The reaction Mo(CO)6 → Mo(CO)5* + CO at a full inhibitor layer of hexafluoroacetylacetone (enol) (bound by Hhfac + NH2* → C5HO2F6* + NH3; 1.7 per nm²), less one molecule per cell, on amorphous Si3N4 film surface with NH2 and NH site densities of 4.3 and 4.3 nm⁻², respectively (1.16 nm² cell) was studied in r2SCAN+rVV10 (remark: one patch of a glass that a learned potential made; the slab has a lower form), where its reacting Mo-N distance at the transition state equals 2.87 Å and its reacting Mo-C distance at the transition state equals 2.73 Å.